1. amorphous indium gallium zinc oxide with an atomic ratio of In:Ga:Zn = 2:3:1, Ga atom (neighbours O at 1.84, 2.00, 2.03 and 2.10 Å; H at 1.61 Å; nearest metal In at 3.08 Å; 1.61 Å from the defect) at an O vacancy holding one H (charge +1; as H on metal; the missing O was bonded to 1 In and 2 Ga; nearest metals Ga at 1.8 Å, In at 2.2 Å, Ga at 2.9 Å, Ga at 3.4 Å and Ga at 3.6 Å): r2SCAN ΔSCF (remark: not checked against measurements; a learned potential made the glass; includes a lasting rearrangement of the glass; without the cell's charged background, about 0.2 eV higher per unit of positive charge) Ga 2p core-level shift (CLS) from the mean Ga binding energy in the pristine film 0.28 eV
2. amorphous indium gallium zinc oxide with an atomic ratio of In:Ga:Zn = 2:1:1, Ga atom (neighbours O at 1.85, 1.89, 1.92, 1.95 and 2.28 Å; nearest metal Zn at 3.05 Å), defect-free, quenched sample 4: HSE06 ΔSCF on r2SCAN geometries (remark: not checked against measurements; a learned potential made the glass) Ga 2p core-level shift (CLS) from the mean Ga binding energy in the pristine film 0.19 eV
3. amorphous indium gallium zinc oxide with an atomic ratio of In:Ga:Zn = 5:1:6, Ga atom (neighbours O at 1.77, 1.82 and 1.83 Å; H at 1.67 Å; nearest metal Zn at 2.86 Å; 1.67 Å from the defect) at an O vacancy holding one H (charge -1; as H on metal; the missing O was bonded to 1 In, 1 Ga and 2 Zn; nearest metals Zn at 1.9 Å, Ga at 1.9 Å, In at 2.2 Å, Zn at 2.3 Å and Zn at 3.4 Å): LAK ΔSCF on r2SCAN geometries (remark: not checked against measurements; a learned potential made the glass; it may ionize in a larger cell; metals trap two of the electrons, and in HSE06 such forms are almost never as stable as charge +1; without the cell's charged background, about 0.2 eV higher per unit of positive charge) Ga 2p core-level shift (CLS) from the mean Ga binding energy in the pristine film -0.18 eV
4. a-HfO<sub>2</sub>/a-InGaZn<sub>4</sub>O<sub>7</sub> stack, Ga atom (bonded to 3 O at 1.83 to 1.92 Å and 1 N at 1.91 Å; bonded to the added N; 0.5 Å into the amorphous InGaZn4O7 from the interface) at an O vacancy with added NH (charge 0; 1.2 Å into the amorphous InGaZn4O7 from the interface) in a stack: PBEsol ΔSCF on HSE06 geometries (remark: atoms' shifts narrowly missed their lab check; one small model of the interface) Ga 2p XPS peak shift toward higher binding energy from the average position inside the amorphous InGaZn<sub>4</sub>O<sub>7</sub> before the defect is introduced -0.31 eV, Ga 2p binding energy shift due to initial-state effects, relative to the line averaged over the interior of the amorphous InGaZn<sub>4</sub>O<sub>7</sub> before the defect is introduced -0.17 eV, Ga 2p final-state shift, referenced to the mean peak position in the interior of the pristine amorphous InGaZn<sub>4</sub>O<sub>7</sub> -0.14 eV
5. β-phase Ga<sub>2</sub>O<sub>3</sub>(-201) with an amorphous Al<sub>2</sub>O<sub>3</sub> overlayer, Ga atom (bonded to 1 H at 1.74 Å and 3 O at 1.79 to 1.82 Å; bonded to the added H; 0.6 Å into the β-Ga2O3 from the interface) at an O vacancy with added H (charge +1; 1.0 Å into the β-Ga2O3 from the interface) in a stack: PBEsol ΔSCF on HSE06 geometries (remark: atoms' shifts narrowly missed their lab check; one small model of the interface; the glass has partly ordered) Ga 2p core-level shift (CLS) referenced to the same atom in the defect-free cell 0.71 eV, Ga 2p initial-state shift referenced to the same atom without the defect 1.02 eV, contribution of final-state screening to the gallium 2p XPS shift compared with the same atom without the defect -0.31 eV
6. amorphous indium gallium zinc oxide with an atomic ratio of In:Ga:Zn = 1:3:2, Ga atom (neighbours O at 1.84, 1.89, 2.03 and 2.13 Å; H at 1.62 Å; nearest metal Zn at 2.83 Å; 1.62 Å from the defect) at an O vacancy holding one H (charge +1; as H on metal; the missing O was bonded to 3 Ga and 1 Zn; nearest metals Ga at 1.8 Å, Ga at 2.2 Å, Ga at 2.3 Å, Zn at 2.3 Å and Ga at 2.9 Å): LAK ΔSCF on r2SCAN geometries (remark: not checked against measurements; a learned potential made the glass; without the cell's charged background, about 0.2 eV higher per unit of positive charge) Ga 2p core-level shift (CLS) from the mean Ga binding energy in the pristine film 0.16 eV
7. underdense amorphous InGaZnO<sub>4</sub> of density 4.75 g/cm³, Ga atom (neighbours O at 1.80, 1.86 and 1.97 Å; H at 1.56 Å; nearest metal Zn at 2.78 Å; 1.56 Å from the defect) at interstitial H (charge -1; as H on metal; nearest metals Ga at 1.6 Å, Zn at 2.4 Å, Ga at 3.3 Å, Zn at 3.4 Å and Zn at 3.5 Å): HSE06 ΔSCF on r2SCAN geometries (remark: not checked against measurements; a learned potential made the glass; usually not the lowest form at this charge; without the cell's charged background, about 0.2 eV higher per unit of positive charge) Ga 2p core-level shift (CLS) from the mean Ga binding energy in the pristine film -0.45 eV
8. a-Ga-Zn-O (cation ratio Ga:Zn = 1:1), Ga atom (with a share of the trapped electrons; neighbours O at 1.85, 1.87 and 1.93 Å; nearest metal Ga at 2.38 Å; 4.27 Å from the defect) at interstitial H (charge -1; as a hydroxyl; nearest metals Ga at 2.2 Å, Ga at 2.4 Å, Zn at 2.4 Å, Zn at 2.6 Å and Zn at 2.7 Å): HSE06 ΔSCF on r2SCAN geometries (remark: not checked against measurements; a learned potential made the glass; metals trap two of the electrons, and in HSE06 such forms are almost never as stable as charge +1; includes a lasting rearrangement of the glass; without the cell's charged background, about 0.2 eV higher per unit of positive charge) Ga 2p core-level shift (CLS) from the mean Ga binding energy in the pristine film -0.35 eV
9. a-Ga-Zn-O (cation ratio Ga:Zn = 5:1), random atom, defect-free: HSE06 ΔSCF on r2SCAN geometries (remark: not checked against measurements; a learned potential made the glass) ΔE<sub>B</sub>(Ga 2p) relative to the Ga average in the defect-free film (mean of 4 sites) -0.06 eV, Ga 2p binding energy minus its mean over Ga atoms in the defect-free film, lowest of 4 sites -0.42 eV, E<sub>b</sub>(Ga 2p, highest of 4 sites) − E<sub>b</sub>(Ga 2p, defect-free film mean) 0.23 eV, 1-sigma scatter of the gallium 2p core-electron binding energy shift (ΔCEBE) across 4 sites 0.27 eV, ΔE<sub>B</sub>(O 1s) relative to the O average in the defect-free film (mean of 16 sites) 0.05 eV, O 1s binding energy minus its mean over O atoms in the defect-free film, lowest of 16 sites -1.02 eV
10. amorphous In-Ga-Zn oxide (In:Ga:Zn = 1:1:4), nearest metal to an H on metal at interstitial H (charge -1): r2SCAN ΔSCF (remark: not checked against measurements; a learned potential made the glass; without the cell's charged background, about 0.2 eV higher per unit of positive charge; some sites include a lasting rearrangement of the glass; most sites probably have a lower form) average Ga 2p chemical shift at 4 gallium sites from the mean gallium binding energy in the defect-free film -0.12 eV, Ga 2p BE shift vs. the defect-free film's Ga mean (lowest of 4 Ga sites) -0.39 eV, Ga 2p core-level shift (CLS) from the mean Ga 2p BE of the defect-free film, maximum across the 4 sites that are Ga 0.33 eV, average Zn 2p chemical shift at 10 zinc sites from the mean zinc binding energy in the defect-free film 0.22 eV, Zn 2p BE shift vs. the defect-free film's Zn mean (lowest of 10 Zn sites) 0.03 eV, Zn 2p core-level shift (CLS) from the mean Zn 2p BE of the defect-free film, maximum across the 10 sites that are Zn 0.48 eV
11. a-Ga-Zn-O (cation ratio Ga:Zn = 2:1), Ga atom (neighbours O at 1.81, 1.84 and 1.92 Å; H at 1.57 Å; nearest metal Zn at 2.94 Å; 1.57 Å from the defect) at an O vacancy holding one H (charge -1; as H on metal; the missing O was bonded to 2 Ga and 1 Zn; nearest metals Ga at 1.4 Å, Zn at 1.5 Å, Ga at 2.1 Å, Zn at 3.1 Å and Ga at 3.3 Å): HSE06 ΔSCF on r2SCAN geometries (remark: not checked against measurements; a learned potential made the glass; metals trap two of the electrons, and in HSE06 such forms are almost never as stable as charge +1; without the cell's charged background, about 0.2 eV higher per unit of positive charge) Ga 2p core-level shift (CLS) from the mean Ga binding energy in the pristine film -0.68 eV
12. amorphous SiO2 on amorphous InGaZnO4 (model 2), Ga atom (bonded to 4 O at 1.78 to 1.88 Å; 2.3 Å into the amorphous InGaZnO4 from the interface) in a stack: r2SCAN ΔSCF on HSE06 geometries (remark: atoms' shifts narrowly missed their lab check; one small model of the interface) Ga 2p binding energy shift relative to the average inside the amorphous InGaZnO<sub>4</sub> -0.08 eV
13. slab of GaN with SiO<sub>2</sub>-covered polar faces, Ga atom (bonded to 1 H at 1.82 Å and 4 N at 1.97 to 2.02 Å; bonded to the added H; 5.8 Å into the GaN from the interface at the Ga face (0001) of GaN) at interstitial H (charge -1; 5.2 Å into the GaN from the interface at the Ga face (0001) of GaN) in a stack: PBEsol ΔSCF on HSE06 geometries (remark: atoms' shifts narrowly missed their lab check; one small model of the interface) Ga 2p XPS chemical shift relative to the average binding energy inside defect-free GaN -0.66 eV, initial-state Ga 2p CLS vs. the mean line of the defect-free GaN interior -0.63 eV, core-hole relaxation part of the Ga 2p chemical shift with respect to the mean line inside the defect-free GaN -0.03 eV
14. beta-Ga<sub>2</sub>O<sub>3</sub>, Sn at the Ga position (Sn<sub>Ga</sub>), charge +1, on the Ga site with 6 O at 1.94 to 2.07 Å, atom: Ga with 6 O at 1.92 to 2.13 Å, 3.1 Å from the defect: r2SCAN ΔSCF (remark: such values missed their lab check, which had only other elements) gallium 2p core-electron binding energy minus its value at the same site in the defect-free lattice 0.46 eV, ΔE<sub>B</sub>(Ga 2p) relative to the perfect-crystal Ga site average 0.41 eV, initial-state contribution to the Ga 2p core-level shift relative to the same site in the perfect crystal 0.46 eV, ΔE<sub>B</sub>(Ga 2p) due to final-state effects (vs. the same site in the pristine host) 0.00 eV
15. amorphous In-Ga oxide (In:Ga = 1:1), Ga atom (neighbours O at 1.80, 1.83 and 1.86 Å; H at 1.70 Å; nearest metal Ga at 3.18 Å; 1.7 Å from the defect) at an O vacancy holding two H (charge +2; as one H on metal and a hydroxyl; the missing O was bonded to 1 In and 2 Ga; nearest metals Ga at 1.8 Å, Ga at 1.9 Å, In at 2.4 Å, Ga at 3.4 Å and In at 3.8 Å): r2SCAN ΔSCF (remark: not checked against measurements; a learned potential made the glass; without the cell's charged background, about 0.2 eV higher per unit of positive charge) Ga 2p core-level shift (CLS) from the mean Ga binding energy in the pristine film 0.78 eV
16. a-In-Ga-O (cation ratio In:Ga = 3:1), Ga atom (neighbours O at 1.81, 1.84, 1.85 and 1.92 Å; nearest metal In at 3.09 Å; 2.06 Å from the defect) at an O vacancy (charge +2; the missing O was bonded to 1 In and 2 Ga; nearest metals Ga at 2.1 Å, In at 2.3 Å, Ga at 2.8 Å, In at 3.4 Å and Ga at 3.4 Å): r2SCAN ΔSCF (remark: not checked against measurements; a learned potential made the glass; includes a lasting rearrangement of the glass; without the cell's charged background, about 0.2 eV higher per unit of positive charge) Ga 2p core-level shift (CLS) from the mean Ga binding energy in the pristine film 0.43 eV
17. wurtzite GaN, N monovacancy (V<sub>N</sub>), charge +3, atom: Ga with 3 N at 1.87 Å, 2.3 Å from the defect: HSE06 ΔSCF on r2SCAN geometries (remark: such values missed their lab check, which had only other elements) ΔBE(Ga 2p) vs. defect-free bulk 2.08 eV
18. amorphous indium gallium zinc oxide with an atomic ratio of In:Ga:Zn = 2:1:3, Ga atom (neighbours O at 1.82, 1.86, 1.91, 2.06 and 2.15 Å; nearest metal Zn at 2.66 Å), defect-free, quenched sample 2: HSE06 ΔSCF on r2SCAN geometries (remark: not checked against measurements; a learned potential made the glass) Ga 2p core-level shift (CLS) from the mean Ga binding energy in the pristine film -0.11 eV
19. zinc-blende GaAs in F-43m, no. 216, interstitial N atom (N<sub>i</sub>), charge +1, atom: Ga with 1 N at 1.87 Å and 2 As at 2.35 to 2.36 Å, 1.9 Å from the defect: r2SCAN ΔSCF (remark: such values missed their lab check, which had only other elements; one k-point can split like atoms by about 0.3 eV) ΔBE(Ga 2p) vs. defect-free bulk 0.57 eV, initial-state component of the gallium 2p XPS chemical shift, referenced to the defect-free host 0.48 eV, final-state term of the Ga 2p CLS (referenced to the defect-free bulk) 0.09 eV
20. cubic MgO in Fm-3m, no. 225, Ga at the Mg position (Ga<sub>Mg</sub>), charge -1, atom: Ga with 6 O at 2.30 to 2.32 Å and 8 Mg at 2.96 to 2.97 Å, part of the defect: PBEsol ΔSCF on r2SCAN geometries (remark: such values missed their lab check, which had only other elements) Ga 2p core-level shift with respect to Ga_Mg in the +1 charge state -2.57 eV
21. amorphous indium gallium zinc oxide with an atomic ratio of In:Ga:Zn = 1:3:6, Ga atom (neighbours O at 1.83, 1.88 and 1.94 Å; H at 1.57 Å; nearest metal Zn at 3.04 Å; 1.57 Å from the defect) at an O vacancy holding one H (charge -1; as H on metal; the missing O was bonded to 1 Ga and 3 Zn; nearest metals Zn at 1.4 Å, Zn at 1.4 Å, Zn at 1.6 Å, Zn at 3.4 Å and Zn at 3.4 Å): HSE06 ΔSCF on r2SCAN geometries (remark: not checked against measurements; a learned potential made the glass; metals trap two of the electrons, and in HSE06 such forms are almost never as stable as charge +1; without the cell's charged background, about 0.2 eV higher per unit of positive charge) Ga 2p core-level shift (CLS) from the mean Ga binding energy in the pristine film -0.25 eV
22. Si3N4 on the polar faces of GaN, Ga atom (bonded to 3 N at 1.87 to 1.89 Å; 2.7 Å from the defect's centre; 1.1 Å into the GaN from the interface at the Ga face (0001) of GaN) at an N vacancy (charge +1; 1.5 Å into the amorphous Si3N4 from the interface at the Ga face (0001) of GaN) in a stack: PBEsol ΔSCF on HSE06 geometries (remark: atoms' shifts narrowly missed their lab check; one small model of the interface; a bond of the stack has broken) Ga 2p XPS chemical shift relative to the average binding energy inside defect-free GaN 1.12 eV, initial-state Ga 2p CLS vs. the mean line of the defect-free GaN interior 1.22 eV, core-hole relaxation part of the Ga 2p chemical shift with respect to the mean line inside the defect-free GaN -0.10 eV
23. amorphous indium gallium zinc oxide with an atomic ratio of In:Ga:Zn = 4:2:3, Ga atom (neighbours O at 1.80, 1.83 and 1.94 Å; H at 1.58 Å; nearest metal Zn at 2.93 Å; 1.58 Å from the defect) at an O vacancy holding two H (charge +2; as one H on metal and a hydroxyl; the missing O was bonded to 1 In, 1 Ga and 2 Zn; nearest metals Ga at 1.8 Å, Zn at 2.1 Å, In at 2.5 Å, Zn at 2.9 Å and Zn at 3.5 Å): r2SCAN ΔSCF (remark: not checked against measurements; a learned potential made the glass; without the cell's charged background, about 0.2 eV higher per unit of positive charge) Ga 2p core-level shift (CLS) from the mean Ga binding energy in the pristine film 0.44 eV
24. a-HfO<sub>2</sub>/a-In<sub>3</sub>GaZn<sub>2</sub>O<sub>8</sub> stack, Ga atom (bonded to 4 O at 1.84 to 1.88 Å; 6.5 Å into the amorphous In3GaZn2O8 from the interface) in a stack: PBEsol ΔSCF on HSE06 geometries (remark: atoms' shifts narrowly missed their lab check; one small model of the interface) Ga 2p binding energy shift relative to the average inside the amorphous In<sub>3</sub>GaZn<sub>2</sub>O<sub>8</sub> 0.02 eV, Ga 2p BE shift due to initial-state effects, relative to the average BE inside the a-In<sub>3</sub>GaZn<sub>2</sub>O<sub>8</sub> layer 0.03 eV, final-state term of ΔE<sub>B</sub>(Ga 2p) relative to the mean line inside the a-In<sub>3</sub>GaZn<sub>2</sub>O<sub>8</sub> -0.01 eV